First-principles data

Si–N bond cleavage by aqueous HF2⁻ in the silicon nitride cluster model Si(NH2)F2-N(SiH3)2, 3 further explicit waters, etchant at 1 mol/L, associative path by r2SCAN-D4/SMD//B3LYP-D4 (remark: this method missed its lab check) -> Gibbs free energy of the reactant complex relative to the separated reactants at 25 °C 25.1 kJ/mol, Gibbs free energy change at 25 °C from the separated reactants to transition state 1 (Si-F bond-forming step) 28.1 kJ/mol, free energy of intermediate 1 (adduct) at 25 °C with respect to the separated reactants -13.9 kJ/mol, Gibbs energy ΔG at 25 °C of transition state 2 (2 hydrogen transfers) referenced to infinitely separated reactants -9.4 kJ/mol, relative Gibbs energy of the adduct INT2 (25 °C, separated reactants as zero) -37.3 kJ/mol, Gibbs free energy of TS3 (Si-O bond formation) relative to the separated reactants at 25 °C -14.0 kJ/mol
aqueous-phase scission of the gallium–oxygen bond in Ga(OH)F(H2O)-OGa(OH)2(H2O) (a molecular model for Ga2O3) by H3PO4, 3 further explicit waters, etchant at 1 mol/L, a path on which the metal first binds the new group by ωB97M-V/SMD//B3LYP-D4 (remark: this method missed its lab check; includes the metal's uptake of water; the metal may hold too few waters; forms with a further bridge, which can be much lower, were left out) -> Gibbs free energy of the reactant complex relative to the separated reactants at 25 °C 2.6 kJ/mol, G(TS1) − G(separated reactants) for Ga–O bond formation with H transfer at 25 °C 11.7 kJ/mol, Gibbs free energy of the intermediate (bond intact, new non-water ligand on the metal) relative to the separated reactants at 25 °C -49.4 kJ/mol, ΔG(isolated reactants → transition state 2) for cleavage of the Ga–O bond at 25 °C 1.3 kJ/mol, Gibbs energy ΔG of the post-reactive complex relative to the reactants at infinite separation (25 °C) -8.0 kJ/mol